The (10-10) surface of Y2PdAs2 (P63mc) (7.4 Å film) was studied in r2SCAN+D3(BJ), where its calculated VBM–CBM gap equals 0.00 eV.
orthorhombic Nb₂MoAl (Ama2) was studied in DFT (r2SCAN), where its electronic density of states near the Fermi level (within about 0.4 eV) equals 1.046 states/eV per atom.
Within DFT (r2SCAN), the rhombohedral KTlCl₂ (11-20) surface (R3m) (slab thickness = 10.8 Å) is found to have an electron affinity (EA) of 1.64 eV.
the orthorhombic V₃W₂Mo₃ (100) surface (Immm) (slab thickness = 7.7 Å) was studied in AM05, where its electronic density of states near the Fermi level (within about 0.2 eV) equals 0.918 states/eV per atom.